Computed values

r²SCAN+rVV10 run on Al2Ni2Sc(100) slab (No. 129), slab thickness = 7.6 Å finished: surface energy per unit area = 1.86 J/m^2
PBEsol run on Cu9GeZn2 (No. 123), Al dopant on a Zn site, sublattice concentration 1/8 finished: electronic DOS in a window of about ±0.4 eV centered on the Fermi energy = 0.292 states/eV per atom
PET-OMat-S (machine-learned potential) run on Cu5PtSc6 (No. 65) finished: lowest zone-center optical phonon frequency (negative if imaginary) = 45.57 cm^-1
HISS run on InNTi2(10-10) slab (No. 194), slab thickness = 13.2 Å (remark: doubtful: it includes the strain energy of another functional's geometry) finished: surface energy per unit area = 2.36 J/m^2
HSE06 run on Fe4NiAl5 (P4/mmm) finished: calculated band-gap energy = 0.00 eV
HSE06 run on C3Ti2V(100) slab (No. 139), slab thickness = 7.5 Å finished: electronic DOS in a window of about ±0.2 eV centered on the Fermi energy = 0.240 states/eV per atom
PBEsol run on CoCsS2 (No. 71), Sb dopant on a S site (site 1 of 2), sublattice concentration 1/16 finished: electronic DOS in a window of about ±0.4 eV centered on the Fermi energy = 0.797 states/eV per atom, electron spin polarization in an energy window around E_F = -9.60 %, net μ_spin per cell = 4.757 Bohr magnetons, highest spin magnetic moment among all atomic sites = 0.483 Bohr magnetons
r²SCAN run on Ni4Au3 (I4/mmm) finished: electronic DOS in a window of about ±0.2 eV centered on the Fermi energy = 0.782 states/eV per atom, electron spin polarization in an energy window around E_F = -59.91 %, highest spin magnetic moment among all atomic sites = 0.750 Bohr magnetons